hybrid DFT (HSE06) run on Nb2WSi2 in P4/mbm finished: volume = 15.1 Å³ per atom
DFT-LDA run on Cd4SSeTe2 in R3m, -0.5% biaxial strain in the (0001) plane finished: volume = 29.4 Å³ per atom
DFT (r2SCAN) run on wurtzite-kesterite silver zinc tin sulfide, (001) plane strained biaxially by +1.5% finished: volume = 23.3 Å³ per atom
hybrid DFT (HSE06) run on InAl3P4 in P3m1 finished: volume = 21.7 Å³ per atom